Computed values

rev-vdW-DF2 gives adsorbed HCOO on the iridium (111) surface already bearing 1.9 methylcyclopentadienyl groups per square nanometer (1.61 nm² cell) a shortest bond from adsorbate O to surface Ir of 2.14 Å, a longest O-C bond length within the adsorbate of 1.27 Å and a C-H bond length within the adsorbate of 1.11 Å.